Simulation summary

## amorphous ternary oxide containing indium and gallium in a mole ratio of 1 to 5, O atom (bonded to 1 In and 2 Ga at 1.84 to 2.36 Å), defect-free, quenched sample 5
HSE06 on r2SCAN geometries results
remark: such values missed their lab check; a learned potential made the glass
¹⁷O C_Q: 4.18 MHz

## 3C-GaP, V(Ga)-Si(Ga) pair, charge 0, spin 1, about Cs symmetry, nucleus: P with 3 Ga at 2.33 to 2.35 Å, 3.59 Å from the atom with the most spin
PBEsol on HSE06 geometries results
remark: the isotropic part lacks core polarization; in a test radical the isotropic part was over 25% off the all-electron value
isotropic ³¹P hyperfine coupling constant: 138 MHz
³¹P anisotropic hyperfine coupling constant b (A∥ = a + 2b): 20.4 MHz

## Si(100)-(2×1), with one Cl on each dimer atom, etch step (*Ge)SiCl3 + *Si-Cl → *Ge-*Si + SiCl4(g), where the two that stay were already bonded before the step (SiCl4 leaving, with a neighbour's Cl; once the site has reacted with 2 Cl2; Ge in place of two of the site's Si neighbours), 1.18 nm² cell
transition-state theory on r2SCAN+rVV10 results
remark: this method missed its lab check on barriers; includes the strain of a crowded layer
log10 of the rate coefficient for barrier crossing in s⁻¹ at 25 °C: 7.2
log10 of the rate coefficient for barrier crossing in s⁻¹ at 250 °C: 10.0
log10 of the rate coefficient for barrier crossing in s⁻¹ at 600 °C: 11.5

## SiFI2* → SiFI* + I* on Si/Ti-terminated Ti5Si3(0001)
r2SCAN+rVV10//rev-vdW-DF2 results
remark: not checked against measurements; run without spin, with rev-vdW-DF2's change with spin added; the program warned about an electronic state
Δ_rE for separately adsorbed species: -1.46 eV

## the aqueous oxidation of the In-As bond of In(OH)2(H2O)-AsH2 (a cluster model of InAs) by H2O2, 1 further explicit water, etchant at 1 mol/L, multistep oxidation
ωB97M-V/SMD//B3LYP-D4 results
remark: this method missed its lab check; probably too high, as this functional overestimates saddles with a long O-O bond; includes the metal's uptake of water; the metal may hold too few waters
electronic energy of the first transition state relative to the separated reactants (As-O forms and O-O breaks): 84.3 kJ/mol

## clean TiN(100), surface Ti atom (bonded to 5 N, and to Cl of the adsorbate; level with the adsorbate-free surface's top heavy atom; one of 4 alike) beside intact adsorbed GeCl4, coverage 0.86 per nm²
r2SCAN ΔSCF on r2SCAN+rVV10 geometries results
remark: its lab check passed, but had no case like this; partly dissociated, with a bond stretched by over 18%; its calibration, in a metal, may not carry over
Ti 2p3/2 core-level binding energy relative to E_F (calibrated against one experimental peak): 455.01 eV

## germanium dangling bond back-bonded to three germanium atoms near the interface of GeO2 with Ge(001), 0.9 Å into the Ge from interface 1, total charge 0, reaction: Ge-Cl + H2O → Ge-OH + HCl
HSE06 + transition-state theory with a kT/h prefactor results
remark: one path at one site in one model; the products have a lower arrangement; not checked against measurements
common logarithm of the zero-point-corrected back-reaction rate in s⁻¹ at 125 °C: 10.3
common logarithm of the zero-point-corrected back-reaction rate in s⁻¹ at 400 °C: 11.6

## gas-phase dissociative ionization e⁻ + SiCl3(hfac) → SiCl3⁺ + hfac + 2 e⁻, hfac: hexafluoroacetylacetonato
B2GP-PLYP-D3(BJ)//ωB97X-D3(BJ) results
remark: not checked against measurements
thermodynamic threshold (T = 0 K): 12.20 eV

## low quartz (SiO2), Li(i)-N(O) pair, charge +1, spin 1/2, about C1 symmetry, nucleus: N with 2 Si at 1.72 to 1.73 Å and 1 Li at 2.00 Å, part of the defect and with the most spin
HSE06 results
p-orbital spin population in the atom's PAW sphere: 0.551 electrons

## BP (F-43m) with C on 6.25% of the P sites (2.7×10²¹ cm⁻³), periodic array of neutral dopants, at the undoped r2SCAN lattice, no spin-orbit coupling
TASK on r2SCAN geometries results
remark: not checked against measurements
Fermi level position below the valence band maximum: 0.620 eV
conduction band minimum relative to the Fermi level: 2.117 eV

## surface reaction Ni(cyclo[CCHCHCHCH])(ads) → Ni(ads) + cyclo[CCHCHCHCH](ads) on Ni2Al3(10-11) (Al termination)
RPBE//rev-vdW-DF2 results
remark: this method puts whole depositions too far uphill
Δ_rE for separately adsorbed species: 0.53 eV

## aqueous conversion of [WO(C2H4NO2)(OH)2(H2O)] (distorted octahedral, doublet, ligand bound by 1 amine N and 1 carboxyl O) to [WO(C2H5NO2)(OH)3] (trigonal bipyramidal, doublet, ligand bound by 1 carboxyl O, protonated at amine N), balanced by liquid water; ligand, in any protonation state: glycinate
LC-ωPBE-D3(BJ)/SMD//B3LYP-D4 with no outer waters results
remark: not checked against measurements
standard Gibbs energy change at 25 °C: 5.8 kJ mol⁻¹

## polar orthorhombic (Pca21) HfO2 with Sc on 6.25% of the cation sites and Mo on 3.12% of the cation sites, stress-free, one quasi-random Hf29Sc2MoO64 cell, uniform polarization reversal through the tetragonal structure
PBEsol results
remark: not checked against measurements
ferroelectric switching energy barrier: 64.1 meV per formula unit
energy of the switched state relative to the initial state, with the dopant sites unchanged: -1.7 meV per formula unit
switched charge density along c divided by two (P_s): 54.2 μC/cm2

## x = 1.5 composition of a-SiOₓ modeled by Si44O66, one triplet O2 molecule, at one cell's bottleneck, in a ring of 6 Si and 6 O atoms, centred 1.99 Å from the nearest atom of the undisturbed glass, closest contact O to O 2.37 Å
r2SCAN on r2SCAN+rVV10 geometries results
remark: not checked against measurements; the glass is a bond-switching model; the search can miss sites where the gas takes an electron or reacts
permeation barrier (highest point on the lowest-barrier path through the glass, relative to the free gas): 1.33 eV
diffusion barrier (highest point on the lowest-barrier path through the glass, relative to the lowest-energy site): 1.41 eV

## bare Ta(110), etch step SF6(g) → F (on 2 Ta) + 4 F (each on 3 Ta) + SF (on 4 Ta) (SF6 breaking its S-F bond), 1.23 nm² cell
transition-state theory on rev-vdW-DF2//r2SCAN+rVV10 results
remark: not checked against measurements
log10(rate/s⁻¹) per free site, from the gas at 1 Torr and 250 °C: 4.6
log10(rate/s⁻¹) per free site, from the gas at 1 Torr and 600 °C: 4.3

## amorphous Ga-Zn oxide (Ga:Zn = 1:5), Zn atom (bonded to 4 O at 1.88 to 2.10 Å) (the lower in coupling of 2 such), defect-free, quenched sample 5
HSE06 on r2SCAN geometries results
remark: such values missed their lab check; a learned potential made the glass
⁶⁷Zn quadrupole coupling constant (C_Q): -34.6 MHz

## Ge (Fd-3m), substitutional N solute on the Ge site at a coherent (111) twin boundary, charge 0, with its carrier, as in a heavily doped crystal, relative to its site in the bulk
r2SCAN (VASP) results
remark: not checked against measurements
E_site at d = 1.2 Å from the fault center (hexagonal layer): -0.011 eV
site energy ΔE in a cubic (ABC) stacking environment, 2.1 Å from the central plane of the planar defect: -0.053 eV
site energy ΔE in a cubic (ABC) stacking environment, 4.5 Å from the central plane of the planar defect: 0.011 eV
site energy ΔE in a cubic (ABC) stacking environment, 5.3 Å from the central plane of the planar defect: -0.005 eV

## Al2O3 on arsenic-terminated (001) GaAs, As atom (bonded to 2 Ga at 2.52 to 2.57 Å and 1 As at 2.53 Å; 0.0 Å from the defect's centre; 0.7 Å into the GaAs from the interface) at an As dangling bond (backed by two Ga and one As) (charge -1; 0.7 Å into the GaAs from the interface) in a stack
r2SCAN ΔSCF on HSE06 geometries results
remark: atoms' shifts narrowly missed their lab check; one small model of the interface
defect-induced shift in the As 3d binding energy of the same atom: -1.04 eV

## InAl3As4 (P-43m), B on As's site, an ordered alloy
r2SCAN with HSE06 band edges results
remark: not converged with the cell's size
ZPL (e⁻ capture at q = -1): 1.35 eV
relaxation energy for electron capture in charge state -1: 0.23 eV
average phonon energy for electron capture in charge state -1: 38 meV
lower limit of the Huang-Rhys parameter for electron capture at q = -1: 5.9
classical CC-diagram barrier to nonradiative electron trapping by a defect of charge -1: 1.41 eV
spectral width of the emission at room temperature (e⁻ capture, initial q = -1): 0.28 eV

## Ta(CH3O)5(NH)* → Ta(CH3O)4(NH)* + CH3O* on the N-terminated ε-TaN(10-11) surface
r2SCAN+rVV10//rev-vdW-DF2 results
remark: this method puts whole depositions too far uphill
Δ_rE for separately adsorbed species: -1.38 eV

## θ-Al2O3, V(Al)-Hf(Al) pair, charge +1, spin 3/2, on the Al site with 4 O at a mean 1.77 Å and the Al site with 4 O at a mean 1.77 Å, about Cs symmetry, nucleus: O with 1 Al at 1.81 Å and 1 Hf at 1.98 Å, 2.92 Å from the atom with the most spin
HSE06 results
remark: the ground state is unsure
isotropic ¹⁷O hyperfine constant A_iso: -22.5 MHz
anisotropic ¹⁷O hyperfine coupling constant b (A∥ = a + 2b): -37.0 MHz
nuclear quadrupole coupling constant of ¹⁷O: -13.2 MHz
η: 0.35
Voronoi spin population of the atom: 0.721 electrons
PAW-sphere s spin population of the atom: 0.013 electrons

## non-polar orthorhombic (Pbcn) Hf0.5Zr0.5O2 with Ti on 12.5% of the cation sites, clamped to the polar phase's (111) plane at +2% biaxial strain, in its own lowest orientation, one quasi-random Hf14Zr14Ti4O64 cell
HSE06 on r2SCAN+rVV10 geometries results
remark: not checked against measurements
highest occupied level relative to that of the polar Pca2_1 film, aligned at the anions: -0.19 eV
anion-aligned conduction band edge, with the polar Pca21 film's conduction band edge as zero: 0.17 eV

## Mo(110), with half a layer of O in threefold hollows (2×1), surface Mo atom (bonded to 2 O and 10 Mo, and to F of the adsorbate; 1.1 Å below the adsorbate-free surface's top heavy atom) beside reacted ClF3 (split into Cl (on Mo) and 3 × F (on Mo)), coverage 0.89 per nm²
RPBE ΔSCF on r2SCAN+rVV10 geometries results
remark: its lab check passed, but had no case like this; other products may be lower
Mo 3d5/2 core-level binding energy relative to E_F (calibrated against one experimental peak): 228.38 eV
ΔBE(Mo 3d5/2) vs. the substrate peak: 0.48 eV

## Hf in hcp Ru at the symmetric tilt grain boundary with boundary plane (10-12) and rotation axis [1-210], one solute atom per 0.69 nm²
r²SCAN results
remark: only its sign was checked against measurements
Rice-Wang ΔW_sep per solute, most favorable free-surface site on either side of the fracture (< 0 embrittling): -0.24 eV
change in work of separation per area, solute in the most favourable surface site on either side of the fracture: -0.06 J m⁻²